According to r2SCAN, an O atom (bonded to 3 In; 2.84 Å from the defect) at an O vacancy holding one H (charge -1; as H on metal; the missing O was bonded to 1 In and 2 Ga; nearest metals Ga at 2.0 Å, Ga at 2.2 Å, In at 2.3 Å, In at 2.8 Å and In at 3.5 Å) in amorphous In-Ga-O with In:Ga = 1:1 (remark: such values missed their lab check; a learned potential made the glass; metals trap two of the electrons, and in HSE06 such forms are almost never as stable as charge +1; includes a lasting rearrangement of the glass) has a NQCC C_Q for ¹⁷O of 5.76 MHz and a quadrupolar asymmetry of 0.58.
At the r2SCAN level, N_O in rock-salt magnesium monoxide (total spin moment of 1 μB in the 0 charge state and 0 μB in the -1 charge state) (remark: such values missed their lab check) shows an emission linewidth at 0 K for electron capture by the 0 charge state of 0.71 eV.
According to TASK, one Si atom replacing C in the vicinity of the SiO2/4H-SiC(1-100) interface (1.9 Å inside the 4H-SiC as measured from interface 1, site with 4 bonds to Si) (remark: one site in one model; the same calculation in HSE06 missed its lab check) has a U_eff (q = +1) of 0.50 eV.
According to rev-vdW-DF2//r2SCAN+rVV10, the reaction O-VO(OiPr)2* + H2O + H2O → O-VO(OH)(OiPr)* + iPrOH + H2O (co-reactant's ligand exchange; following O-H* + VO(OiPr)3 → O-VO(OiPr)2* + iPrOH; the grafted V is bonded to one O of the surface) on hydroxylated (101) surface of α-cristobalite SiO2, 4.9 OH nm⁻², all single silanols (1.63 nm² simulation cell) (remark: not checked against measurements) has an energy of co-adsorbing both molecules ahead of reaction (negative when bound) of -1.28 eV, a reaction energy ΔE, separated reactants → separated products of 0.41 eV, an energy change from the separated reactants to the separated products, at the energetically preferred site found of 0.31 eV, a reaction energy from separated reactants to adsorbed products, before desorption of -0.69 eV and an energy cost of releasing both volatile products from the surface into the gas phase of 1.10 eV.